Calculated properties

In experiments on Ba0.5Sr0.5TiO3 (alloy, Pm-3m), the optical gap is 3.96 eV (film). BaSrTi2O6 (P4/mmm) (+2.4% biaxial strain in the (100) plane) was studied in GGA-PBE, where its calculated band gap E<sub>g</sub> equals 1.7 eV.

VMoSi (P-62m, #189) (at 3 GPa) was studied in GGA-PBEsol, where its cell length a equals 6.770 Å, its unit-cell edge length c equals 3.098 Å, its ρ<sub>calc</sub> equals 7.088 g/cc, its avg. NN distance r<sub>NN</sub> equals 2.480 Å and its average nearest-neighbor distance at the 11-coordinate V site equals 2.717 Å.

Al<sub>5</sub>InN<sub>6</sub> (C2/m, #12) was studied in GGA-PBEsol, where its ρ<sub>calc</sub> equals 5.099 g/cc, its avg. NN distance r<sub>NN</sub> equals 2.002 Å, its cell length a equals 5.107 Å, its unit-cell edge length b equals 8.856 Å, its unit-cell edge length c equals 5.099 Å and its lattice angle β of the conventional cell equals 109.5 °.

WMoO<sub>5</sub> (Amm2, #38) (+3.6% biaxial strain in the (001) plane) was studied in LDA, where its DOS within ~0.2 eV of E<sub>F</sub> equals 0.452 states/eV per atom, its strain energy E<sub>s</sub> equals 56.17 meV atom⁻¹ and its mean in-plane stress (negative in compression) equals 17.65 GPa.